Computed values

- Si dangling bond back-bonded to two Si and one O near the interface of the HfO2/SiO2/Si(001) stack, 0.5 Å into the Si from interface 4, the lower (001) face of Si against SiO2, total charge 0, reaction: Si-H + H2O → Si-OH + H2: HISS + transition-state theory with a kT/h prefactor (remark: one path at one site in one model; the molecule starts bonded to another atom; not checked against measurements) log10 of the zero-point-corrected forward rate per second (at 125 °C) -18.1, log10 of the zero-point-corrected forward rate per second (at 400 °C) -5.2
- InGaZnO4 (amorphous), O atom (bonded to 2 In and 2 Zn; 2.69 Å from the defect) at an O vacancy holding one H (charge -1; as H on metal; the missing O was bonded to 1 In and 2 Ga; nearest metals Ga at 1.5 Å, Zn at 1.6 Å, Zn at 2.3 Å, Ga at 2.5 Å and Ga at 3.0 Å): r2SCAN meta-GGA (remark: not checked against measurements; a learned potential made the glass; metals trap two of the electrons, and in HSE06 such forms are almost never as stable as charge +1; without the cell's charged background, about 0.2 eV higher per unit of positive charge; with the core hole its sign may differ) initial-state O 1s binding-energy shift (relative to its element's mean in the defect-free film) 0.21 eV, initial-state O 1s binding-energy shift (relative to the same atom without the defect) 0.12 eV
- ligand redistribution MoOCl4(g) + AlI3(g) → MoOCl3I(g) + AlClI2(g): transition-state theory with Eckart tunneling on r2SCAN-D4//ωB97X-D3(BJ) (remark: not checked against measurements; part of the path wasn't followed, so the barrier may be higher; overstated, as the saddle lies below the reactants) log10 of the rate constant in cm³ molecule⁻¹ s⁻¹ (100 °C, high-pressure limit) -11.2, log10 of the rate constant in cm³ molecule⁻¹ s⁻¹ (200 °C, high-pressure limit) -12.2, log10 of the rate constant in cm³ molecule⁻¹ s⁻¹ (300 °C, high-pressure limit) -12.8, log10 of the rate constant in cm³ molecule⁻¹ s⁻¹ (400 °C, high-pressure limit) -13.2
- HfO2 (space group Pca21), Ca migration by the interstitial mechanism, path: the lowest for long-range travel along one line, charge +2: DFT (PBEsol) (remark: depends on the cell's size; not checked against measurements) migration barrier 2.31 eV
- adsorbate-free W (110) facet, Cl atom (in C10H9ClHf; bonded to Hf, and to 2 W of the surface) of reacted HfCp2Cl2 (split into C10H9ClHf (on W), H (on W) and Cl (on W)), areal coverage of 0.88 per square nanometer: r2SCAN+rVV10 (remark: other products may be lower) bond length Cl-Hf 2.62 Å, shortest bond length Cl-W (to the surface) 2.63 Å, longest bond length Cl-W (to the surface) 2.69 Å, height above the adsorbate-free surface's top heavy atom 2.3 Å
- PtAl (space group P2_13, cubic), unsupported (100) film with a thickness of 2.93 nm, made, 24 atomic layers, both surfaces Al/Pt-terminated and cut 0.92 Å above the next Al/Pt plane, T = 300 K, transport along the lower-conductivity in-plane <100> direction: PBEsol on rescaled r2SCAN geometries (remark: not checked against measurements) ballistic conductance per width 6.54 G₀/nm, ballistic conductance per cross-sectional area 0.173 ×10¹⁵ S/m², ratio to the bulk's ballistic conductance per area 0.830, ratio to the bulk's conductivity (at the same constant relaxation time) 0.850
- adsorbate-free monoclinic ZrO2(-111), etch step PF3(g) → F (on 1 Zr) + PF2 (on 1 O and 2 Zr) (PF3 breaking its P-F bond), 1.33 nm² surface cell: r2SCAN+rVV10 highest occupied level of the slab (before the step, relative to vacuum) -6.88 eV, lowest unoccupied level of the slab (before the step, relative to vacuum) -2.72 eV, change in the cell's outward dipole (with the products adsorbed, from the surface before the step) -0.15 e Å
- F-adsorbed Al(100) (θ = 6.3 F/nm², initially adsorbate-free surface), 1.27 nm² surface cell: r2SCAN+rVV10 (remark: a rebuilt layer, which a real surface needn't reach; from a provisional projection) mean ICOHP of the intact back bonds to Al before the modification (lifted surface Al bonded to 3 F of the added atoms) -2.58 eV, mean ICOHP of the intact back bonds to Al after the modification (lifted surface Al bonded to 3 F of the added atoms) -4.66 eV
- reaction MoO2(acac)2(g) + 7/4 BH3(g) → Mo(s) + 7/4 BH2OC(CH3)(CHC(CH3)(O))(g) + 5/4 CO2(g) + 7/4 H2(g), acac: acetylacetonate: ωB97M(2) with measured sublimation enthalpies (remark: the same calculation in ωB97M-V missed its lab check) reaction enthalpy at 298 K -2.11 eV
- α-SnO (space group P4/nmm, tetragonal), point defect Sb_Sn: r2SCAN+rVV10 with HSE06 band edges + a hydrogenic model with r2SCAN's band mass (remark: an unsure finite-size correction; this method missed its lab check) transition level above valence band (+1/0) 0.26 eV, transition level below conduction band (+1/0) 0.01 eV
- polar orthorhombic (Pca21) Hf0.5Zr0.5O2 with Ca on 6.25% of the cation sites and compensating vacancies on 3.12% of the O sites, (111) film at +2% biaxial strain, one quasi-random Hf15Zr15Ca2O62 cell, single domain, axis 1 the long one and 3 along the polarization as counted from fluorite: r2SCAN meta-GGA (remark: not checked against measurements) elastic constant C11 258 GPa, elastic constant C22 355 GPa, elastic constant C33 363 GPa, elastic constant C23 113 GPa, elastic constant C13 75 GPa, elastic constant C12 98 GPa
- magnesium-doped tetragonal HfO2 (space group P42/nmc) with Mg on 6.25% of its cation sites and compensating vacancies on 3.12% of its O sites, epitaxially strained to the (001) plane of the polar phase at 0% biaxial strain, in its own lowest-energy orientation, single Hf30Mg2O62 SQS: DFT-LDA (remark: not checked against measurements; the tetragonal cell is distorted, and is tetragonal only on average) shortest edge of the pseudocubic cell 4.982 Å, middle edge of the pseudocubic cell 5.002 Å, longest edge of the pseudocubic cell 5.156 Å
- F-doped amorphous In-Ga-O (one F_O, In:Ga = 1:5), at an O site with original bond lengths of 1.87 and 1.94 Å (Ga–O) and 2.16 Å (In–O): HSE06 hybrid DFT (remark: a learned potential made the glass; not checked against measurements; one site in one model) reaction energy of filling the O vacancy (negative if favourable) (from ½F2, charge 0 when empty and +1 when filled, Fermi level at the conduction band minimum) -3.99 eV, reaction energy of filling the O vacancy (negative if favourable) (from ½F2, charge +2 when empty and +1 when filled, Fermi level at the conduction band minimum) -4.88 eV
- nitrogen incorporated in place of oxygen in an amorphous oxide of In, Ga and Zn in the atomic ratio 3:1:1, site: O, original coordination: 2 Zn (1.91, 1.94 Å) + 1 In (2.10 Å), Fermi level: CBM, reference states: ½N2 and ½O2: HSE06 (relaxed in HSE06) (remark: a learned potential made the glass; not checked against measurements, and a related check on crystals missed; one site in one model; may include the glass's own relaxation) formation energy (charge 0) 4.33 eV, formation energy (charge -1) 4.24 eV
- La/F co-substituted tetragonal HfO2 of space group P42/nmc, with La on 3.12% of cation sites and F on 1.56% of anion sites, zero stress, one Hf31LaO63F special quasirandom structure (SQS): DFT-LDA (remark: not checked against measurements; the tetragonal cell is distorted, and is tetragonal only on average) mean optical permittivity 5.15
- electron-induced loss of a singly charged chlorine cation from gas-phase Hf(CF3)Cl3 leaving neutral Hf(CF3)Cl2 and 2 free electrons: PBE0-D3(BJ)//ωB97X-D3(BJ) (remark: not checked against measurements) thermochemical threshold energy at 0 K 18.33 eV